Computed values

* GaAsO4 (P2_1/c, no. 14): PBEsol energy of formation -1.58 eV per atom [measured: GaAsO4 (P3121): formation enthalpy = -240.6 kcal/mol (298 K)]